formula, symmetry, functional, remark, CuInSiSe4–CuInGeSe4 mixing energy (I-4 endmembers as reference) [meV per atom]
Cu2In2SiGeSe8, C2, SOGGA11-X, doubtful: it includes the strain energy of another functional's geometry, 0.370